Computed values

Q: What does r²SCAN give for an Al vacancy defect (Va_{Al}) in vanadium trialuminide (I4/mmm, no. 139) (DO22 phase, 4-fold site with -4m2 symmetry)?
A: The defect relaxation volume (108-site supercell) is -3.4 Å^3.